DFT results

| Crystal | System | Functional | Remark | out-of-plane IR intensity per cell [km/mol] |
|---|---|---|---|---|
| H–Si(111) (one Si–H bond per surface Si) | band of the antisymmetric deformation of CH3 bonded to Si (6 modes per cell) at the reacting site after the step Si-H* + SiMe3(NMe2) → Si-SiMe3* + HNMe2, 1.2 nm² surface cell | r2SCAN+rVV10 | not checked against measurements; this method's intensities are noisy on Si and Ge, and weak ones by twofold or more; the product may have lower forms | 3.9 |
| a-SiO2 (4.1 OH/nm²) | band of the antisymmetric Si-O stretch of O bonded to two Si (the higher in wavenumber of 2 such; one mode per cell) at the reacting site after the step O-H* + O-SiMe2(NMe2)* → (O)2SiMe2* + HNMe2 (earlier: SiMe2(NMe2)2 binds at O-H and loses NMe2 as HNMe2), 1.5 nm² surface cell | r2SCAN+rVV10 | not checked against measurements; one small patch, and a learned potential made the glass; the product may have lower forms | 340 |